DFT results

Formula & Symmetry & Case & Method & Remark & ¹⁴N isotropic hyperfine coupling constant [MHz] & Axial part b of the ¹⁴N hyperfine interaction (A∥ = a$_{iso}$ + 2b) [MHz] & Quadrupolar coupling constant C$_Q$ for nitrogen-14 [MHz] & net spin within the atom's Voronoi cell [electrons] \\
\hline
beta-Si3N4 & P63/m & B on Si's site next to a vacancy of N, charge -1, spin 1/2, on the N site with 3 Si at a mean 1.73 Å, about Cs symmetry, nucleus: N with 3 Si at 1.73 to 1.74 Å, 4.49 Å from the atom with the most spin, mean of 2 alike & DD-PBE0 on HSE06 geometries & this charge is never the stable one & 2.96 & 0.19 & -2.35 & 0.005 \\